[r2SCAN] tetragonal NbGeAs (100) (space group P4/nmm, no. 129), slab thickness = 5.3 Å: surface formation energy = 1.74 J/m^2